Compound; Symmetry; Case; Method; Remark; Electron affinity [eV]
LuYS₃; Cmcm; (110) slab, 14.3 Å slab; GGA-PBEsol; -; 4.68
PtTiO₄; I4₁md; (110) slab, 13.8 Å slab; r²SCAN; -; 6.47
CdCa₂I₆; P-31m; two-dimensional (2D) nanosheet, 1L nanosheet; r²SCAN+rVV10; -; 3.58
CrIn₂TeO₈; Cmmm; (010) slab, 10.3 Å slab; MS0; -; 6.59
Hf2SnS5Se; -; neutral Se-on-S antisite (site 2 of 5) in a sheet, 27-atom cell; HSE; doubtful; 5.25
Cu₂BeI₄; I-42m; (101) slab, 15.8 Å slab; SG4; -; 2.80
BeZnTe2; Pmc21; (010) surface, 21.4 Å film; r²SCAN+rVV10; -; 3.18
Cd₅SSe₂Te₂; Cm; (010) slab, 8.8 Å slab; r²SCAN+D4; -; 3.99
Al₂Ga₂InN₅; I4mm; (110) slab, 8.6 Å slab; DFT-LDA; -; 3.95
Ba5Sb4; Cmce; (001) surface, 18.0 Å film; r²SCAN; -; 1.74
AuCsSe₃; C2/c; (001) slab, 14.1 Å slab; r²SCAN; -; 3.33
SbAlTe₃; P-1; (100) slab, 8.1 Å slab; revTPSS; -; 4.05
Al₃GaInP₅; Imm2; (100) slab, 5.9 Å slab; r²SCAN; -; 4.96
OsCoF₆; R-3; (11-20) slab, 10.4 Å slab; HISS; -; 6.16
ZrWMoS6; Cm; sheet, 2 layers; r²SCAN+rVV10; -; 5.97
TlCoCl₃ (thallium cobalt trichloride); P6₃/mmc; (10-10) slab, 17.6 Å slab; HSE; doubtful: this k-mesh is coarse for a metal; 3.22
Bi₂SnZn; I-42d; (110) slab, 4.6 Å slab; HSE; -; 4.00
NaICl₂; P6₃/mmc; (10-10) slab, 11.4 Å slab; r²SCAN; -; 4.68
BiTlLiCs; R3m; (11-20) slab, 9.8 Å slab; BEEF-vdW; -; 2.80
Cs₂SbOF₅; I4mm; (100) slab, 9.5 Å slab; r²SCAN+D3(BJ); -; 2.43
MgNaSb; P4/nmm; (001) slab, 7.6 Å slab; HSE06@PBE; -; 1.61
SnCsFBr₂; P2₁/m; (010) slab, 8.7 Å slab; optB88-vdW; doubtful: the cells may differ in a second way, such as a distortion that only some of them made, so their differences needn't come from the stated change; 2.35
CsLiCdO2; P-1; (010) surface, 16.9 Å film; SCAN+rVV10; -; 2.13
SrBe2N2; I4/mcm; (100) surface, 8.4 Å film; HSE; -; 2.45
alpha-thorium tetrachloride; -; (001) slab, 12.8 Å slab; r²SCAN; -; 4.53
CdZn4SeTe4; Imm2; (100) surface, 4.3 Å film; BEEF-vdW; -; 3.51
Al₂Ga₂NP₃; P3m1; (11-20) slab, 7.3 Å slab; HSE; -; 3.53
Ga₈Te₃Se₅; -; As-on-Se substitution (As_{Se}) (site 1 of 5) in a sheet, 6.67% As-doped; HISS; doubtful; 5.08
Al₂CS; I-42d; (110) slab, 10.6 Å slab; rMS-RPBEl; -; 3.48
MoCa₂O₅; C2; (100) slab, 12.9 Å slab; GGA-PBEsol; -; 2.92
Li₂SiO₃ (lithium metasilicate); Cmc2₁; (110) slab, 9.3 Å slab; PBE0@PBE; -; 0.86
Mo₃S₂Se₄; -; neutral Mo monovacancy (V_{Mo}) (next to 1 S and 5 Se) in a sheet, 27-atom simulation cell; r²SCAN; doubtful; 5.00